Computed values

Formula	Symmetry	Method	Electron band mass [mₑ]
CdSnO3	R-3c	r²SCAN	0.18